## Sc2GaTe (space group P6_3/mmc)
r²SCAN results
bulk modulus K: 70 GPa

## Co3Sn4 (space group C2/m)
r²SCAN results
bulk modulus K: 99 GPa

## LiGeTaO5 (space group P2_1/c)
r²SCAN results
bulk modulus K: 116 GPa

## C2H6P2S6 (space group P2_1/c)
r2SCAN+rVV10 results
bulk modulus K: 11 GPa